yttrium manganese gallium carbide YMn2Ga2C in P4/mmm, neutral Ga vacancy defect, 24-site supercell; DFT (PBEsol); density of states within about 0.4 eV of the Fermi level: 0.616 states/eV per atom; spin polarisation near the Fermi level: -25.44 %; net spin moment of the cell: 8.444 μB; largest spin moment on one atom: 1.258 μB
plutonium phosphide PuP in Fm-3m; PBEsol+SOC; density of states within about 0.4 eV of the Fermi level: 2.468 states/eV per atom; largest spin moment on one atom: 4.344 μB; largest orbital moment on one atom, in size: 2.880 μB [measured: ordered moment 0.77 μB (NaCl type, for Pu, neutron diffraction)]
chromium manganese arsenide CrMnAs in P4/nmm, Fe-for-Mn substitution, on 1 of 8 sublattice sites; rev-vdW-DF2; density of states within about 0.4 eV of the Fermi level: 0.975 states/eV per atom; net spin moment of the cell: 0.034 μB; largest spin moment on one atom: 2.604 μB
scandium telluride Sc7Te in Cmcm, S-for-Te substitution, on 1 of 4 sublattice sites; DFT (PBEsol) (remark: doubtful: it relaxed to a cell whose proportions differ from the given one's by over 8%); density of states within about 0.4 eV of the Fermi level: 1.326 states/eV per atom
Ti-Fe-In compound Ti6FeIn2 in P-62m; DFT (r2SCAN); density of states within about 0.4 eV of the Fermi level: 1.095 states/eV per atom
V10Ge7 in P-31m; r2SCAN+SOC; density of states within about 0.4 eV of the Fermi level: 0.724 states/eV per atom
zirconium tantalum iridium silicide ZrTaIr2Si2 in P21/m, Ge-for-Si substitution (9-fold site), on 1 of 8 sublattice sites; DFT (r2SCAN); density of states within about 0.4 eV of the Fermi level: 0.448 states/eV per atom
rhodium phosphide RhP3 in Im-3, Ag-for-Rh substitution, on 1 of 8 sublattice sites; r2SCAN+rVV10; density of states within about 0.4 eV of the Fermi level: 0.176 states/eV per atom
Ta-Co compound TaCo3 in I4/mmm, Nb-for-Ta substitution, on 1 of 8 sublattice sites; DFT (PBEsol); density of states within about 0.4 eV of the Fermi level: 1.216 states/eV per atom; spin polarisation near the Fermi level: -27.81 %; net spin moment of the cell: 16.03 μB; largest spin moment on one atom: 0.907 μB
NbMo3Se7Te in P1, W-for-Mo substitution (next to 5 Se and 1 Te), on 1 of 6 sublattice sites; rev-vdW-DF2; density of states within about 0.4 eV of the Fermi level: 0.374 states/eV per atom
Nb8AsP7 in Amm2, neutral Nb interstitial, 32-atom cell; HSEsol; density of states within about 0.4 eV of the Fermi level: 0.254 states/eV per atom
PtNi3Zn4 in Pmmm, neutral Ni vacancy (next to 2 Ni, 2 Pt and 8 Zn), 32-atom cell; DFT (r2SCAN) (remark: doubtful: the average over energy may be far from the value at the Fermi level itself, and can even change the other way); density of states within about 0.4 eV of the Fermi level: 0.336 states/eV per atom